Computed values

NaMn6O8(PO4) in I4_1/acd, transition: Curie; r2SCAN+U fit to orders; mean-field Curie temperature from energy mapping 310 K; Curie–Weiss temperature ΘCW from exchange parameters fitted to magnetic orderings 310 K; magnon bandwidth from energy mapping 67 meV; spin-wave stiffness D from energy mapping 65 meV Å²
Cd2AsSe4F in P1; r2SCAN+rVV10; ΔEf -0.74 eV/atom
WMo3N6 in Cm; r²SCAN; volume 10.8 Å3/atom
ScMgMn2Ge2 in P4mm; r²SCAN; formation energy with respect to competing phases 21 meV/atom; D(EF) 0.30 per eV per atom